Relaxed structures from a DFT study of the reaction SiH3CH3* → SiH2CH3* + H* on Si-terminated CoSi2(111) precovered with 3.4 acac per nm²

They can include metastable forms and reference structures, such as a clean host or a free molecule. Learned potentials proposed many of the starting structures, and made any amorphous part.

A slab (C25Co48H35O10Si96), relaxed in rev-vdW-DF2 with the first 72 atoms held:
214
Lattice="13.1029 0 0 -6.5515 11.3475 0 0 0 30" pbc="T T F"
Si 4.368 0 6
Si 10.919 0 6
Si 1.092 1.891 6
Si 7.643 1.891 6
Si -2.184 3.783 6
Si 4.368 3.783 6
Si 1.092 5.674 6
Si 7.643 5.674 6
Si -2.184 7.565 6
Si 4.368 7.565 6
Si -5.46 9.456 6
Si 1.092 9.456 6
Co 2.184 0 6.772
Co 8.735 0 6.772
Co -1.092 1.891 6.772
Co 5.46 1.891 6.772
Co 2.184 3.783 6.772
Co 8.735 3.783 6.772
Co -1.092 5.674 6.772
Co 5.459 5.674 6.772
Co -4.368 7.565 6.772
Co 2.184 7.565 6.772
Co -1.092 9.456 6.772
Co 5.459 9.456 6.772
Si 0 0 7.544
Si 6.551 0 7.544
Si 3.276 1.891 7.544
Si 9.827 1.891 7.544
Si 0 3.783 7.544
Si 6.551 3.783 7.544
Si -3.276 5.674 7.544
Si 3.276 5.674 7.544
Si 0 7.565 7.544
Si 6.551 7.565 7.544
Si -3.276 9.456 7.544
Si 3.276 9.456 7.544
Si 2.184 0 9.088
Si 8.735 0 9.088
Si -1.092 1.891 9.088
Si 5.46 1.891 9.088
Si 2.184 3.783 9.088
Si 8.735 3.783 9.088
Si -1.092 5.674 9.088
Si 5.459 5.674 9.088
Si -4.368 7.565 9.088
Si 2.184 7.565 9.088
Si -1.092 9.456 9.088
Si 5.459 9.456 9.088
Co 0 0 9.861
Co 6.551 0 9.861
Co 3.276 1.891 9.861
Co 9.827 1.891 9.861
Co 0 3.783 9.861
Co 6.551 3.783 9.861
Co -3.276 5.674 9.861
Co 3.276 5.674 9.861
Co 0 7.565 9.861
Co 6.551 7.565 9.861
Co -3.276 9.456 9.861
Co 3.276 9.456 9.861
Si 4.368 0 10.633
Si 10.919 0 10.633
Si 1.092 1.891 10.633
Si 7.643 1.891 10.633
Si -2.184 3.783 10.633
Si 4.368 3.783 10.633
Si 1.092 5.674 10.633
Si 7.643 5.674 10.633
Si -2.184 7.565 10.633
Si 4.368 7.565 10.633
Si -5.46 9.456 10.633
Si 1.092 9.456 10.633
Si 0.016 0.019 12.132
Si 6.55 0.006 12.14
Si 3.28 1.903 12.142
Si 9.831 1.91 12.14
Si 0.01 3.783 12.141
Si 6.547 3.803 12.141
Si -3.274 5.681 12.127
Si 3.287 5.693 12.149
Si 0.025 7.588 12.139
Si 6.541 7.559 12.131
Si 3.272 9.444 12.133
Si -3.259 9.482 12.133
Co 4.377 0.031 13.032
Co 10.934 0.02 12.968
Co 1.108 1.908 13.026
Co 7.645 1.916 13.005
Co -2.17 3.803 13.012
Co 4.374 3.806 13.027
Co 1.108 5.694 12.998
Co 7.644 5.693 13.029
Co -2.158 7.599 12.992
Co -5.445 9.482 12.984
Co 1.114 9.475 13.037
Co 4.369 7.577 13.054
Si 8.743 0.014 13.506
Si -1.086 1.885 13.548
Si 8.731 3.793 13.537
Si -1.078 5.692 13.502
Si -4.354 7.579 13.471
Si 5.468 9.461 13.489
Si 5.453 1.904 13.557
Si 2.189 3.792 13.558
Si 5.451 5.672 13.595
Si 2.174 7.559 13.605
Si -1.085 9.468 13.556
Si -4.368 11.34 13.566
Si 7.224 1.208 15.232
Si 10.527 3.096 15.211
Si 0.728 5.036 15.24
Si -2.562 6.889 15.214
Si 7.253 8.745 15.21
Si 4.005 10.659 15.181
Si 0.722 1.199 15.257
Si 3.98 3.123 15.282
Si 7.22 4.968 15.29
Si 3.93 6.868 15.323
Si 0.677 8.789 15.298
Si -2.592 10.668 15.276
Co 8.341 6.83 15.521
Co -1.477 4.964 15.592
Co 5.056 8.724 15.579
Co 1.805 10.661 15.617
Co 5.035 1.2 15.694
Co 11.629 1.192 15.708
Co 1.781 3.101 15.7
Co 8.344 3.069 15.663
Co -1.521 8.768 15.671
Co -4.788 10.611 15.71
Co 5.04 4.991 15.76
Co 1.75 6.917 15.788
Si 9.442 1.187 16.441
Si -0.399 3.134 16.465
Si 9.442 5.008 16.476
Si 6.19 6.888 16.538
Si 6.121 10.604 16.529
Si 2.81 1.196 16.591
Si 6.204 3.048 16.6
Si -0.494 6.861 16.62
Si -3.725 8.671 16.575
Si 2.916 8.835 16.598
Si -0.358 10.641 16.564
Si 2.797 5.003 16.664
H 4.157 3.31 17.948
H -2.431 10.85 17.928
O 9.718 5.26 18.173
O 6.795 7.043 18.18
O 5.712 10.368 18.221
O -0.824 6.866 18.334
O -3.688 8.427 18.301
O 3.022 9.079 18.319
O -0.033 10.688 18.334
O 2.467 1.244 18.386
O 6.517 3.031 18.375
O 2.494 5.024 18.475
H -0.657 1.765 18.684
H 10.13 2.444 18.689
C 4.367 0.021 18.858
C 4.39 3.763 18.914
C 10.362 4.529 19.069
C 5.168 11.165 19.121
H 4.49 7.562 19.173
C -0.851 11.278 19.196
C 3.318 0.838 19.299
H 8.689 3.216 19.324
C 5.718 3.619 19.261
C 6.614 7.679 19.308
C 9.781 3.206 19.42
C 3.346 4.576 19.372
C -0.797 6.128 19.421
C 3.047 9.806 19.409
C 12.493 1.019 19.514
C -4.093 8.434 19.532
H 0.454 0.771 19.613
C -1.586 5.003 19.693
C 3.944 10.841 19.707
C 5.27 7.573 19.946
H 1.15 6.745 19.983
C 7.686 8.265 19.973
H 1.067 9.267 19.994
H 7.109 4.988 20.114
H 7.393 0.784 20.166
H -2.159 9.137 20.156
C 6.354 0.518 20.405
H 12.11 1.487 20.43
H 10.09 2.875 20.422
C 6.433 4.18 20.448
C 0.161 6.626 20.448
C 2.061 9.383 20.447
H 5.213 6.616 20.488
H 10.237 0.077 20.594
H -1.276 4.436 20.575
C -3.005 8.565 20.559
C 2.984 1.201 20.707
H 5.82 1.417 20.738
H 2.498 2.184 20.75
H 5.086 8.389 20.657
C 3.045 4.92 20.792
H -2.644 7.552 20.813
H -0.157 7.626 20.787
H 2.36 8.396 20.843
H 7.067 3.408 20.91
H 2.028 4.567 21.031
H 3.046 6.009 20.963
H 7.501 8.541 21.015
H 2.271 0.456 21.107
H 5.752 4.575 21.208
H -0.193 11.145 21.24
H 0.222 5.966 21.322
H 2.022 10.087 21.287
H 3.866 1.184 21.358
H 3.746 4.439 21.484
H -3.375 9.029 21.485
